DFT-r2SCAN predicts that Pt6SnSb [P4/mmm] has a shortest Pt–Pt distance of 2.85 Å, a closest Pt–Sn contact distance of 2.85 Å and a closest Pt–Sb contact distance of 2.86 Å. DFT-r2SCAN predicts that Sc5BSe4 [I4/m, #87] has a closest Sc–B contact distance of 2.37 Å and a closest Sc–Se contact distance of 2.70 Å. DFT-r2SCAN predicts that Pr4N2Se3 [C2/c, #15] has a closest Pr–N contact distance of 2.34 Å and a closest Pr–Se contact distance of 3.04 Å. r²SCAN+rVV10 predicts that Sn3AsTeS [P21/m, #11] has a closest Sn–S contact distance of 2.60 Å, a closest Sn–As contact distance of 2.72 Å and a closest Sn–Te contact distance of 3.12 Å. r²SCAN+U predicts that Rb2LiTiF6 [Immm] has a closest Ti–F contact distance of 1.98 Å, a closest Li–F contact distance of 2.12 Å and a closest Rb–F contact distance of 2.89 Å. r²SCAN+rVV10 predicts that SnS2 [R-3m, #166] has a closest Sn–S contact distance of 2.57 Å. DFT-r2SCAN gives Ti3Nb2Sn [Cmmm, #65] a closest Ti–Nb contact distance of 2.75 Å and a closest Ti–Sn contact distance of 2.88 Å. DFT-r2SCAN predicts that CaCuSn [P-6m2, #187] has a closest Cu–Sn contact distance of 2.64 Å and a closest Ca–Cu contact distance of 3.24 Å. DFT-r2SCAN predicts that ScZrGe [P-62m, #189] has a closest Sc–Ge contact distance of 2.71 Å and a closest Zr–Ge contact distance of 2.95 Å. r²SCAN+rVV10 gives C12H10Cl2N2O4Pd [P-1, #2] a closest H–O contact distance of 1.01 Å, a closest H–C contact distance of 1.08 Å, a closest C–O contact distance of 1.23 Å, a closest N–C contact distance of 1.34 Å, a shortest C–C distance of 1.38 Å and a closest N–Pd contact distance of 2.01 Å. DFT-r2SCAN predicts that Na3GaCr2Se6 [C2/m, #12] has a closest Cr–Se contact distance of 2.57 Å, a closest Ga–Se contact distance of 2.61 Å and a closest Na–Se contact distance of 2.95 Å. DFT-r2SCAN gives SrCaGaAl [Amm2] a closest Ga–Al contact distance of 2.58 Å, a closest Ca–Ga contact distance of 3.25 Å and a closest Sr–Al contact distance of 3.36 Å. DFT-r2SCAN gives La6CuIn5 [Cmmm, #65] a closest La–Cu contact distance of 3.28 Å and a closest La–In contact distance of 3.35 Å. DFT-r2SCAN gives Y2Cu4GeSi3 [P-4m2, #115] a closest Cu–Si contact distance of 2.31 Å, a closest Cu–Ge contact distance of 2.42 Å and a closest Y–Si contact distance of 3.05 Å. DFT-r2SCAN gives Ta2PdPt [Cmmm, #65] a closest Pd–Pt contact distance of 2.80 Å and a shortest Ta–Ta distance of 2.80 Å. r²SCAN+rVV10 predicts that Rb2TbHoTe4 [P2/m, #10] has a closest Ho–Te contact distance of 3.08 Å, a closest Tb–Te contact distance of 3.10 Å and a closest Rb–Te contact distance of 3.60 Å.